Simulation summary

Within MACE-MPA-0 (machine-learned potential), tetragonal Mg2PbSn2Te5 in No. 107 is found to have a volume of 31.2 Å³ per atom.
Ta11W in Cmmm (+4.5% biaxial strain in the (001) plane) was studied in DFT (r2SCAN), where its volume equals 18.4 Å³ per atom.
hexagonal Cu4GeSiTi3 in No. 189 was studied in DFT (PBEsol), where its volume equals 13.6 Å³ per atom.
Within rev-vdW-DF2, Al6Te2Se3S in P3m1 (-1% biaxial strain in the (0001) plane) is found to have a volume of 26.1 Å³ per atom.